r²SCAN+rVV10 predicts that TiCu9In2 in C2/m has a density of states within about 0.4 eV of the Fermi level of 0.501 states/eV per atom. PBEsol predicts that a neutral H interstitial defect in AgCuO2 in P6_3/mmc (periodic cell with 32 atoms) has a density of states within about 0.4 eV of the Fermi level of 0.558 states/eV per atom, a spin polarisation near the Fermi level of 5.58 %, a net spin moment of the cell of 9.948 μB and a largest spin moment on one atom of 0.719 μB. r²SCAN gives Ta3B2 in P4/mbm a density of states within about 0.4 eV of the Fermi level of 0.268 states/eV per atom. PBEsol gives a Pb substitutional on Al in Heusler TaCo2Al (1 in every 8 substituted) a density of states within about 0.4 eV of the Fermi level of 0.601 states/eV per atom, a spin polarisation near the Fermi level of -18.61 %, a net spin moment of the cell of 15.74 μB and a largest spin moment on one atom of 1.000 μB. TM predicts that VNb2TaO8 in P2/m has a density of states within about 0.4 eV of the Fermi level of 0.430 states/eV per atom, a spin polarisation near the Fermi level of 35.44 % and a largest spin moment on one atom of 2.096 μB. rMS-RPBEl gives a Ba substitutional on Sr (14-fold site) in Sr10Si10O in C2/m (1 in every 20 substituted) a density of states within about 0.4 eV of the Fermi level of 0.282 states/eV per atom. optB88-vdW gives Sr3Au4Al2 in C2/m a density of states within about 0.4 eV of the Fermi level of 0.551 states/eV per atom. HSE06 gives TiRuPtAl in P4mm a density of states within about 0.4 eV of the Fermi level of 0.307 states/eV per atom.